Pd2AsSe (P2_1/c, no. 14); HSE06 hybrid DFT; average DOS within approximately ±0.4 eV of the Fermi level 0.363 states/eV per atom